Calculated properties

According to rev-vdW-DF2, the band of the Si-O stretch of OH bonded to Si (mixed with the bend of OH bonded to Si; motion of the slab's own bonds; the lower in wavenumber of 2 such; 2 modes per cell) at the reacting site before the step O-SiMe3* + ZrCp(NMe2)3 → O-Zr(C5H5)(NMe2)2* + SiMe3(NMe2) (earlier: SiMe3(NMe2) binds at O-H and loses NMe2 as HNMe2) on OH-terminated α-cristobalite SiO2(101) with 4.9 single Si-OH groups per nm² (slab model with a cell area of 1.6 nm²) (remark: such values missed their lab check in r2SCAN+rVV10) has a harmonic wavenumber (intensity-weighted mean) of 876 cm-1.